First-principles data

Task: estimate the r2SCAN result for a (001)-oriented IrSnY surface (Pnma, No. 62) (t_film = 15.9 Å).
Answer: density of states N(E) averaged over approximately E_F ± 0.2 eV 0.560 states/eV per atom

Q: What does r2SCAN give for a (100)-oriented Ni5Pt2 surface (C2/m, No. 12) (t_film = 7.9 Å)?
A: The density of states N(E) averaged over approximately E_F ± 0.2 eV is 0.971 states/eV per atom, the electron spin polarization in an energy window around E_F is -73.31 % and the maximum local spin moment is 1.028 Bohr magnetons.

Q: What does r²SCAN+SOC give for a (100)-oriented AgCu2Pt surface (I4/mmm, No. 139) (t_film = 8.0 Å) (remark: doubtful)?
A: The density of states N(E) averaged over approximately E_F ± 0.2 eV is 0.374 states/eV per atom.

Task: estimate the vdW-DF3-opt1 result for a (110)-oriented Heusler InPd2Sc surface (Fm-3m, No. 225) (t_film = 6.9 Å).
Answer: density of states N(E) averaged over approximately E_F ± 0.2 eV 0.645 states/eV per atom

Task: estimate the LDA result for a (11-20)-oriented Cu3Ir surface (R-3m, No. 166) (t_film = 3.9 Å) (remark: doubtful).
Answer: density of states N(E) averaged over approximately E_F ± 0.2 eV 0.836 states/eV per atom

Task: estimate the r2SCAN result for the (11-20) surface of Au3Zn (P-6m2) (7.3 Å film).
Answer: density of states N(E) averaged over approximately E_F ± 0.2 eV 0.306 states/eV per atom

Task: estimate the HSE12s result for a (11-20)-oriented TaTiW surface (P3m1, No. 156) (t_film = 11.3 Å).
Answer: density of states N(E) averaged over approximately E_F ± 0.2 eV 0.834 states/eV per atom

Q: What does WC give for Cu8Sb (I4/mmm, No. 139)?
A: The density of states N(E) averaged over approximately E_F ± 0.2 eV is 0.342 states/eV per atom.

Q: What does PBEsol give for a (001)-oriented bcc vanadium surface (t_film = 5.9 Å)?
A: The density of states N(E) averaged over approximately E_F ± 0.2 eV is 1.601 states/eV per atom, the electron spin polarization in an energy window around E_F is 45.98 % and the maximum local spin moment is 0.705 Bohr magnetons.

Q: What does BEEF-vdW give for a (100)-oriented AlGeSc surface (P4/nmm, No. 129) (t_film = 7.7 Å)?
A: The density of states N(E) averaged over approximately E_F ± 0.2 eV is 0.636 states/eV per atom.

Task: estimate the HSE12s+SOC result for a (100)-oriented GaTi3Zn2 surface (Cmmm, No. 65) (t_film = 5.9 Å).
Answer: density of states N(E) averaged over approximately E_F ± 0.2 eV 0.675 states/eV per atom

Task: estimate the LDA result for a (100)-oriented AgPd8Zn2 surface (C2/m, No. 12) (t_film = 13.1 Å).
Answer: density of states N(E) averaged over approximately E_F ± 0.2 eV 0.836 states/eV per atom